Simulation summary

| Formula | Case | Theory | Remark | Most stable charge state from the VBM to the CBM of 4H-SiC [e] |
|---|---|---|---|---|
| O vacancy near the interface of nitrided SiO2 on 4H-SiC(11-20) | 5.3 Å from interface 1 in a-SiO₂, coordinated by 2 Si | HISS | one site in one model; shallow levels aren't counted | 0.00 |